When AlSb3Nb4O16 [P1] is calculated with hybrid DFT (HSE06) (remark: doubtful: the cell isn't fully relaxed), the formation energy is -2.27 eV/atom.
When ordered Mg₀.₅Hg₀.₅Te [C2/m, monoclinic] is calculated with DFT (r2SCAN), the formation energy is -0.52 eV/atom.
We ran DFT (r2SCAN) on Hf₄SnPN₂ [P6̄m2, hexagonal] and found that its formation energy is -1.32 eV/atom.
When ordered InAs₀.₄Sb₀.₆ [Imm2, orthorhombic] is calculated with PET-OMat-S (machine-learned potential), the formation energy is -0.15 eV/atom.
We ran DFT (r2SCAN) on TlGa₄AlP₆ [P3m1, trigonal] and found that its formation energy is -0.42 eV/atom.
When AlGa₃P₂Sb₂ [Pm, monoclinic] is calculated with DFT (PBEsol), the formation energy is -0.23 eV/atom.
We ran DFT-LDA on Ta₂NbWGe₂Si₆ [I4mm, tetragonal] (remark: doubtful: it includes the strain energy of another functional's geometry) and found that its formation energy is -0.41 eV/atom.
When InSnBi [F4̄3m, cubic] is calculated with PET-OMAD-S (machine-learned potential), the formation energy is 0.11 eV/atom.
When CuGe2Te3 [Imm2] is calculated with PET-OMat-S (machine-learned potential), the formation energy is -0.04 eV/atom.
We ran DFT-LDA on BeZn₃S₄ [I4̄2m, tetragonal] (remark: doubtful: it includes the strain energy of another functional's geometry) and found that its formation energy is -0.95 eV/atom.
When ordered BaS₀.₇₅Se₀.₂₅ [Pm3̄m, cubic] is calculated with DFT (PBEsol), the formation energy is -2.13 eV/atom.
We ran hybrid DFT (HSE06) on Pb₄CdSnTe₆ [P3̄m1, trigonal] and found that its formation energy is -0.42 eV/atom.